Computed values

When the reaction Rh(EtCp)(chd)* → Rh(chd)* + (EtCp)* on Rh(111) precovered with 1.3 (EtCp) per nm² (1.57 nm² cell, chd: 1,3-cyclohexadiene) is calculated with harmonic transition-state theory on r²SCAN+rVV10//rev-vdW-DF2 (remark: the same calculation in rev-vdW-DF2 missed its lab check on clean surfaces' barriers; the path may rise further; only an estimate, as no saddle converged; the slab's lower magnetic state isn't used; may be too fast, as any rise to the separated fragments isn't counted), the log10 k_fwd (s⁻¹) at 200 °C is 7.4, the log10 k_fwd (s⁻¹) at 300 °C is 8.3 and the log10 k_fwd (s⁻¹) at 400 °C is 8.8.

When the reaction OCHC(C)CHO* → CCCHO* + HCO* on Ir(100) is calculated with harmonic transition-state theory on optB88-vdW//rev-vdW-DF2 (remark: the same calculation in rev-vdW-DF2 missed its lab check on barriers), the log10 k_fwd (s⁻¹) at 200 °C is 1.6, the log10 k_fwd (s⁻¹) at 300 °C is 3.5, the log10 k_fwd (s⁻¹) at 400 °C is 4.9 and the log10(k_rev/s⁻¹) at 300 °C, per site at unit coverages is 3.3.

We ran harmonic transition-state theory on RPBE//rev-vdW-DF2 on the reaction Ru(C2H5)Cp(CO)2* → Ru(C2H5)(CO)2* + (Cp)* on Ru(0001) precovered with 3.8 NH per nm² (1.59 nm² cell) (remark: DFT didn't follow the whole path; may be too fast, as any rise to the separated fragments isn't counted; the reactant is unbound in this method, so this means little) and found that its log10 k_fwd (s⁻¹) at 200 °C is 6.7, its log10 k_fwd (s⁻¹) at 300 °C is 7.8 and its log10 k_fwd (s⁻¹) at 400 °C is 8.6.